Simulation summary

With PBEsol on HSE06 geometries, we obtain for C substituting for Al next to Ga substituting for Al in sapphire (Al₂O₃) (charge 0, spin 1/2, about C1 symmetry, nucleus: Al with 6 O at 1.75 to 2.17 Å, 3.15 Å from the atom with the most spin, mean of 2 alike) (remark: this charge is never the stable one) a N↑ − N↓ in the atom's Voronoi cell of 0.009 electrons. Calculations on Al substituting for Sn next to Sb substituting for Sn in rutile SnO₂ (charge +1, spin 1/2, about C1 symmetry, nucleus: Sn with 6 O at 2.06 to 2.10 Å, 4.85 Å from the atom with the most spin) with PBEsol on HSE06 geometries yield a N↑ − N↓ in the atom's Voronoi cell of 0.000 electrons. Calculations on Mo substituting for Si in 4H-SiC (4H polytype, charge +1, spin 1/2, on the quasi-cubic site of Si, about Cs symmetry, nucleus: Si with 4 C at 1.88 to 1.90 Å, 3.18 Å from the atom with the most spin, mean of 6 alike) with PBEsol on HSE06 geometries (remark: a mean over unlike nuclei or directions) yield a N↑ − N↓ in the atom's Voronoi cell of 0.017 electrons. With r2SCAN on HSE06 geometries, we obtain for C substituting for O next to Sn substituting for Hf in monoclinic HfO₂ [No. 14] (charge +1, spin 1/2, on the O site with 3 Hf at a mean 2.08 Å, about C1 symmetry, nucleus: Hf with 7 O at 2.04 to 2.25 Å, 3.07 Å from the atom with the most spin) (remark: this charge is never the stable one) a N↑ − N↓ in the atom's Voronoi cell of 0.008 electrons. Calculations on Mn substituting for Ga next to Sc substituting for Ga in GaN (charge 0, spin 2, about Cs symmetry, nucleus: Sc with 4 N at 2.05 to 2.09 Å, part of the defect, 3.17 Å from the atom with the most spin) with hybrid DFT (HSE06) yield a N↑ − N↓ in the atom's Voronoi cell of 0.006 electrons, a s-projected spin magnetization within the atom's PAW sphere of 0.001 electrons, a l = 1 component of the spin population in the atom's PAW sphere of -0.001 electrons and an integrated d spin density inside the atomic PAW sphere of 0.007 electrons. Calculations on W on Ti's site in rutile TiO2 [P42/mnm] (charge 0, spin 1, about Cs symmetry, nucleus: W with 6 O at 1.87 to 1.99 Å, part of the defect, 3.61 Å from the atom with the most spin) with hybrid DFT (HSE06) yield a N↑ − N↓ in the atom's Voronoi cell of 0.670 electrons, a s-projected spin magnetization within the atom's PAW sphere of 0.056 electrons, a l = 1 component of the spin population in the atom's PAW sphere of 0.002 electrons, an integrated d spin density inside the atomic PAW sphere of 0.662 electrons and a f-electron spin density integrated over the atomic PAW sphere of 0.001 electrons. Calculations on Zn substituting for Y in cubic Y₂O₃ [No. 206] (charge +2, spin 3/2, on the Y site with 6 O at a mean 2.28 Å, about C3 symmetry, nucleus: Y with 6 O at 2.21 to 2.36 Å, 2.31 Å from the atom with the most spin, mean of 3 alike) with PBEsol on HSE06 geometries (remark: a lower, rearranged state exists; the ground state is unsure) yield a N↑ − N↓ in the atom's Voronoi cell of -0.008 electrons. Calculations on B on Mg's site next to Na on Mg's site in MgO [Fm-3m] (charge +1, spin 1/2, about C1 symmetry, nucleus: Mg with 6 O at 2.02 to 2.15 Å, 2.02 Å from the atom with the most spin) with DD-PBE0 on HSE06 geometries yield a N↑ − N↓ in the atom's Voronoi cell of -0.004 electrons. With r2SCAN on HSE06 geometries, we obtain for a substitutional Au dopant next to a substitutional Te dopant in Si (charge 0, spin 1/2, about Cs symmetry, nucleus: Si with 4 Si at 2.36 to 2.37 Å, 5.9 Å from the atom with the most spin, mean of 2 alike) a N↑ − N↓ in the atom's Voronoi cell of 0.036 electrons. Calculations on Cr substituting for Hf in ordered Hf₀.₅Zr₀.₅O₂ [No. 7] (polar orthorhombic phase, Hf and Zr in alternate (001) planes, charge -2, spin 2, about C1 symmetry, nucleus: Cr with 5 O at 2.05 to 2.28 Å, part of the defect and with the most spin) with r2SCAN on HSE06 geometries yield a N↑ − N↓ in the atom's Voronoi cell of 3.681 electrons. With hybrid DFT (HSE06), we obtain for Co substituting for Zr in m-ZrO₂ (charge -2, spin 3/2, about C1 symmetry, nucleus: Co with 6 O at 2.06 to 2.32 Å, part of the defect and with the most spin) a N↑ − N↓ in the atom's Voronoi cell of 2.769 electrons, a s-projected spin magnetization within the atom's PAW sphere of 0.008 electrons, a l = 1 component of the spin population in the atom's PAW sphere of 0.011 electrons and an integrated d spin density inside the atomic PAW sphere of 2.737 electrons. With DD-PBE0 on HSE06 geometries, we obtain for Hf substituting for Si next to a N monovacancy in beta-Si₃N₄ (charge -2, spin 1/2, on the N site with 3 Si at a mean 1.74 Å, about Cs symmetry, nucleus: Si with 4 N at 1.68 to 1.75 Å, 3.03 Å from the atom with the most spin, mean of 2 alike) a N↑ − N↓ in the atom's Voronoi cell of 0.003 electrons.